Simulation summary

| crystal | case | method | remark | result |
|---|---|---|---|---|
| gaseous Cu(OH)(iPr-amd) | name: (N,N'-diisopropylacetamidinato)(hydroxo)copper | G0W0@ωB97X-D3(BJ)//ωB97X-D3(BJ) | not checked against measurements | BE of occupied level 37 (levels counted from the highest, degeneracies grouped) 15.1 eV; BE of occupied level 38 (levels counted from the highest, degeneracies grouped) 15.2 eV; BE of occupied level 39 (levels counted from the highest, degeneracies grouped) 15.3 eV; BE of occupied level 40 (levels counted from the highest, degeneracies grouped) 15.4 eV; BE of occupied level 41 (levels counted from the highest, degeneracies grouped) 15.5 eV; BE of occupied level 42 (levels counted from the highest, degeneracies grouped) 15.5 eV |
| gaseous Ir(thd)(CO)2 | name: dicarbonyl(2,2,6,6-tetramethyl-3,5-heptanedionato)iridium | G0W0@ωB97X-D3(BJ)//ωB97X-D3(BJ) | not checked against measurements | BE of occupied level 37 (levels counted from the highest, degeneracies grouped) 34.4 eV |